Computed values

With RPBE on rescaled PBEsol geometries, we obtain for the [011̄]-oriented step edge, as found on vicinal surfaces inclined toward (111), on the (211) face of W (space group #229) (vicinal model: unreconstructed (855), single-height steps, terrace width = 11.8 Å) (remark: the same calculation in r2SCAN+rVV10 missed its lab check; not converged with the slab's thickness or the k-mesh; depends on the convention for the terraces' area, here their perpendicular projection) a ledge formation energy per edge repeat unit of 405 meV and a step energy per unit length of 89.6 meV/Å.
With r2SCAN+rVV10 on rescaled PBEsol geometries, we obtain for the step along [0001] on the (10-10) surface of Co (space group P63/mmc) (unreconstructed, terrace ending in a close pair of planes, one layer high, from the vicinal (3-1-20) surface with terraces 6.1 Å wide, second lowest-energy edge termination in PBEsol, whose least coordinated atom is Co with 5 neighbours) (remark: this method missed its lab check; a single point with large forces left, so relaxing it would change the energy) a ledge formation energy per edge repeat unit of 1010 meV and a step energy per unit length of 252.2 meV/Å.
With RPBE on rescaled PBEsol geometries, we obtain for the type-B close-packed step edge with a triangular microfacet on the Ti-terminated (111) face of TiN (space group #225) (unreconstructed single-layer step, vicinal (221) surface, terrace width 8.6 Å, second most stable edge termination in PBEsol at mid-range chemical potentials, lowest-coordinated atom Ti (CN 2), deficit of 0.33 N atoms per period relative to bulk and terraces) (remark: the same calculation in r2SCAN+rVV10 missed its lab check; the unreconstructed terrace may be unstable against steps) a formation energy per step period at the center of the chemical potential range bounded by the pure elements of 643 meV, a formation energy per unit length of step edge (chemical potentials centered between the pure-element bounds) of 212.5 meV/Å, a step energy per repeat unit under Ti-rich conditions (Δμ_Ti = 0 relative to elemental Ti) of 132 meV and a step energy per repeat unit under N-rich conditions (Δμ_N = 0 relative to elemental N) of 1155 meV.